First-principles data

4-layer stack of GaSe in AbbA CaaC AccA CbbC stacking, sites labeled bottom to top, uppercase for anions and lowercase for cations by r²SCAN+rVV10 (remark: not checked against measurements) => E_VBM relative to the top-surface vacuum level, at k = Γ + 0.07(K − Γ) -5.510 eV, layer-projected weight of the valence band maximum (VBM) on layer 1 from the bottom 15 %, layer-projected weight of the valence band maximum (VBM) on layer 2 from the bottom 35 %, layer-projected weight of the valence band maximum (VBM) on layer 3 from the bottom 35 %, layer-projected weight of the valence band maximum (VBM) on layer 4 from the bottom 15 %, CBM at Γ vs. vacuum (top surface) -3.788 eV